Simulation summary

With r2SCAN+rVV10 with HSE06 band edges, we obtain for a face-centered cubic palladium(111)/M-GdNbO$_4$(010) stack (remark: this method failed a lab check: a barrier's change between two metals on one substrate; 4f levels left out) an n-type SBH of 1.46 eV and a p-type SBH of 3.72 eV. With HSE06 with spin–orbit coupling, we obtain for the In$_{0.5}$Ga$_{0.5}$As–InAs$_{0.1875}$P$_{0.8125}$ heterointerface on InP(001) a conduction band lineup (InAs$_{0.1875}$P$_{0.8125}$ measured from In$_{0.5}$Ga$_{0.5}$As) of 0.204 eV, a valence band lineup (In$_{0.5}$Ga$_{0.5}$As measured from InAs$_{0.1875}$P$_{0.8125}$) of 0.310 eV, a calculated E$_g$(In$_{0.5}$Ga$_{0.5}$As) of 0.652 eV and a calculated E$_g$(InAs$_{0.1875}$P$_{0.8125}$) of 1.17 eV. With r2SCAN+rVV10 with HSE06 band edges, we obtain for rhombohedral KLaO$_2$(0001)/orthorhombic SrN$_6$(001) a valence band lineup (KLaO$_2$ measured from SrN$_6$) of 3.72 eV and a conduction band lineup (KLaO$_2$ measured from SrN$_6$) of 3.93 eV. Calculations on the hexagonal strontium(0001)/face-centered cubic gold(111) interface with r2SCAN+rVV10 yield an interface separation energy of 2.21 J/m², a smallest cross-interface atomic separation of 2.91 Å and a work function difference (Sr minus Au) of -2.44 eV. Calculations on a hexagonal zirconium(0001)/hexagonal tungsten disulfide (0001) stack with r2SCAN+rVV10 with HSE06 band edges (remark: this method failed a lab check: a barrier's change between two metals on one substrate) yield an n-type SBH of 0.657 eV and a p-type SBH of 0.847 eV. Calculations on the rhombohedral trinickel diselenide (01$\bar{1}$2)/t-ZrO$_2$(100) interface, lattice match 2 with r2SCAN+rVV10 yield a smallest cross-interface atomic separation of 2.74 Å and a potential step due to the interface dipole of 0.0304 eV. With r2SCAN+rVV10 with HSE06 band edges, we obtain for P63/mmc Co(0001) on P-3m1 BaMg2P2(0001), fit 2 (remark: this method failed a lab check: a barrier's change between two metals on one substrate) an n-type SBH of 0.0446 eV and a p-type SBH of 1.71 eV. Calculations on the cubic zinc sulfide (110)/corundum-type chromia(01$\bar{1}$2) interface with r2SCAN+rVV10 yield an interface separation energy of 0.584 J/m², a smallest cross-interface atomic separation of 2.04 Å and a potential step due to the interface dipole of 0.385 eV.